When monoclinic GeO₄Si (Cm, monoclinic) is calculated with HSE06, the maximum zone-centre vibrational frequency of the computational cell is 1113 cm-1 and the formation energy referenced to the I4̄ phases of SiO₂ and GeO₂ is 8.891 meV/atom.